First-principles data

ωB97X-D3(BJ) predicts that gaseous SbCl3(OH2) (name: aquatrichloroantimony) has a Hirshfeld charge on Sb of 0.48 e, a Hirshfeld partial charge on each chlorine atom of -0.20 e and a Hirshfeld charge on the aqua ligand of 0.09 e.
ωB97X-D3(BJ) predicts that gaseous SbOCl2⁺ (singlet, rearranged, cation of: dichlorooxoantimony) has a Hirshfeld charge on Sb of 0.88 e, a Hirshfeld charge on O of -0.18 e, an algebraically smallest Hirshfeld charge of an individual chlorine atom of 0.02 e and a maximum Cl partial atomic charge (Hirshfeld) of 0.27 e.
ωB97X-D3(BJ) gives gaseous Sb(OH)⁻ (doublet, anion of: hydroxoantimony) a Hirshfeld charge on Sb of -0.67 e, a charge on the hydroxy group from Hirshfeld population analysis of -0.33 e, a Hirshfeld spin population on the Sb atom of 0.92 and a Hirshfeld spin density on the hydroxide ligand of 0.08.
ωB97X-D3(BJ) gives gaseous SbOCl2 (name: dichlorooxoantimony) a Hirshfeld charge on Sb of 0.54 e, a Hirshfeld charge on O of -0.22 e, a Hirshfeld partial charge on each chlorine atom of -0.16 e, a Hirshfeld spin population on the Sb atom of 0.06, a Hirshfeld spin population on the O atom of 0.89 and a Hirshfeld spin population ρ$_{spin}$ of each Cl of 0.03.
ωB97X-D3(BJ) predicts that gaseous SbCl2(NHMe) (name: dichloro(methylamido)antimony) has a Hirshfeld charge on Sb of 0.49 e, an algebraically smallest Hirshfeld charge of an individual chlorine atom of -0.20 e, a maximum Cl partial atomic charge (Hirshfeld) of -0.18 e and a Hirshfeld charge on the methylamido ligand of -0.11 e.
ωB97X-D3(BJ) gives gaseous SbH2I⁻ (doublet, anion of: dihydridoiodoantimony) a Hirshfeld charge on Sb of -0.17 e, a Hirshfeld partial charge on each hydrogen atom of -0.09 e, a Hirshfeld charge on I of -0.66 e, a Hirshfeld spin population on the Sb atom of 0.72, a Hirshfeld spin population ρ$_{spin}$ of each H of 0.01 and a Hirshfeld spin population on the I atom of 0.24.
ωB97X-D3(BJ) gives gaseous Sb(NH2)2⁻ (singlet, anion of: diamidoantimony) a Hirshfeld charge on Sb of -0.37 e and a net charge of each amido ligand from Hirshfeld population analysis of -0.32 e.
ωB97X-D3(BJ) predicts that gaseous SbCl⁺ (doublet, cation of: antimony monochloride) has a Hirshfeld charge on Sb of 0.92 e, a Hirshfeld charge on Cl of 0.08 e, a Hirshfeld spin population on the Sb atom of 0.90 and a Hirshfeld spin population on the Cl atom of 0.10.